First-principles data

At the r²SCAN+rVV10 level, the BaYAgSe₃(110) surface (Cmcm) (film thickness 12.1 Å) shows an E_vac − E_CBM of 3.10 eV. According to hybrid DFT (HSE06), Li₂CrO₂F (P3̄m1) (remark: not the ground state) has a calculated largest eigenvalue gap in the neighborhood of the Fermi level of 4.429 eV, a calculated occupied-unoccupied gap of 4.429 eV and a max. atomic spin moment m_s of 2.609 μ_B. According to DFT (r2SCAN), Hf6ZrTiN2 (Fm-3m) has a density of states N(E) averaged over approximately E_F ± 0.4 eV of 0.859 states/eV per atom, a Voigt–Reuss–Hill shear modulus of 85.25 GPa, a modulus of elasticity (Hill average) of 215.3 GPa, a ΔE_mix vs. Pm3̄m Hf₃ZrN and Pm3̄m Hf₃TiN of 9.107 meV/atom, a Poisson's ratio from the Hill-averaged bulk and shear moduli of 0.263 and an aggregate compressional wave velocity V_P of 4.808 km s⁻¹. At the DFT (r2SCAN) level, Ca₂Ir₄Ga₃Al (P4̄m2) shows a density of states N(E) averaged over approximately E_F ± 0.4 eV of 0.378 states/eV per atom. At the hybrid DFT (HSE06) level, the (100) surface of Ti2Pd2In (P4/mbm) (3.7 Å film) shows a density of states N(E) averaged over approximately E_F ± 0.2 eV of 0.631 states/eV per atom. At the DFT (r2SCAN) level, BiMoN3 (C2/c) shows a volumetric mass density of 6.772 g/cm^3, an avg. NN distance r_NN of 1.908 Å, an a of 11.17 Å, a b lattice parameter of 10.38 Å, a unit-cell edge length c of 6.125 Å and a β (conventional cell) of 106.7 °. At the DFT (r2SCAN) level, V_Se⁰ in Cd₂GeSe₄ (I4̄2m) (35-atom cell, chemical potentials of the pure elements) shows an E_form of 1.97 eV. At the r²SCAN+rVV10 level, the (110) surface of Pb4SnS5 (I4/m) (19.7 Å film) shows an E_vac − E_VBM of 4.07 eV. At the DFT-PBEsol level, Ca substituting for Ta in C15 TaV2 (Fd-3m) (1 in 8) shows a ΔE_sub of 3.95 eV. At the PET-OMAD-S (machine-learned potential) level, the AgIn₄(100) surface (I4/m) (film thickness 10.3 Å) shows a surface energy σ of 0.54 J/m^2. At the DFT (r2SCAN) level, Be₄Si₄SbNAs₆ (P1) (remark: doubtful: the gap is so narrow that the bands may be inverted) shows an effective mass of electrons of 0.28 mₑ. At the HISS level, a sheet of ErSeI (Pmmn) (2 layers) (remark: not the ground state) shows a net magnetic moment μ of 1.00 μB per atom. At the DFT (r2SCAN) level, MgLa₂MoO₆ (C2/m) shows an a of 9.727 Å, a b lattice parameter of 5.545 Å and a unit-cell edge length c of 5.736 Å. According to r²SCAN+SOC, the (100) surface of BaPt3As (Cmcm) (12.7 Å film) has a calculated band-gap energy of 0.00 eV. At the hybrid DFT (HSE06) level, Sn_In (9-fold site) in La₅In₃O (Fmmm) (on 1 of 12 sublattice sites) shows a ΔE_sub of -0.78 eV. At the DFT (r2SCAN) level, the PbCdOCl₂(010) surface (P2₁/c) (film thickness 6.0 Å) shows an E_vac − E_CBM of 3.32 eV. At the DFT (r2SCAN) level, Cu_Pt (4-fold site) in Y₂Pt₃ZnGa₄ (C222) (on 1 of 9 sublattice sites) shows a density of states N(E) averaged over approximately E_F ± 0.4 eV of 0.469 states/eV per atom. At the RPA@r²SCAN level, CoNiB₂ (Amm2) shows a ΔE_mix vs. Cmcm CoB and Cmcm NiB of 0.190 meV/atom. At the BEEF-vdW level, In5AlN3As3 (P31m) shows a density of states N(E) averaged over approximately E_F ± 0.4 eV of 0.261 states/eV per atom. According to DFT (r2SCAN), Co substituting for Cr (site 2 of 3) in rhombohedral Cr2Se3 (R-3) (12.5% Co) has an a of 6.308 Å, a unit-cell edge length c of 17.27 Å, a ⟨d⟩ from the doped site to its 6 NNs of 2.476 Å and a relative change in volume per atom of -2.988 %. According to DFT (r2SCAN), Sr_La in Ca₃LaPd₄ (P4/mmm) (on 1 of 4 sublattice sites) has an a of 3.571 Å, a unit-cell edge length c of 14.04 Å, a ⟨d⟩ from the doped site to its 8 NNs of 3.212 Å and a relative change in volume per atom of -0.076 %. According to DFT (r2SCAN), a neutral Ag interstitial in CsAg3F6 (P1) (30-atom cell) has a maximum atomic displacement in the host lattice of 1.079 Å. According to DFT (r2SCAN), Hf8Al3GaS2 (P1) has a ⟨d_NN⟩ for Al of 2.515 Å. According to DFT (r2SCAN), HfZr₃O (Pm3̄m) has an average volume per atom of 18.7 Å3/atom. At the PET-OMat-S (machine-learned potential) level, Ga substituting for Cd (site 5 of 6) in Cd2SSe (Pmm2) (1 in 16) shows a ΔE_sub of 0.52 eV. According to rev-vdW-DF2, B82-Zr2Al (P63/mmc) has a bulk modulus K of 105 GPa. At the MS1 level, ordered MgTe₀.₅Se₀.₅ (P4/mmm) shows an average volume per atom of 23.6 Å3/atom. According to TASK, Ca₂Ir₄InGe₃ (C222) has a density of states N(E) averaged over approximately E_F ± 0.4 eV of 0.363 states/eV per atom. At the hybrid DFT (HSE06) level, Zn_Sn in IrSn (P3̄m1) (on 1 of 18 sublattice sites) shows a density of states N(E) averaged over approximately E_F ± 0.4 eV of 0.333 states/eV per atom. At the DFT (r2SCAN) level, the Ru₅Ni₃(112̄0) surface (P3m1) (film thickness 4.0 Å) (remark: doubtful) shows a surface energy σ of 2.90 J/m^2. At the r²SCAN+rVV10 level, the (001) surface of NaMoF6 (Fm-3m) (12.6 Å film) (remark: doubtful: it includes the strain energy of another functional's geometry) shows a surface energy σ of 0.05 J/m^2. According to TM, Ca₂MgIn₆ (P3̄m1) has a calculated band-gap energy of 0.00 eV.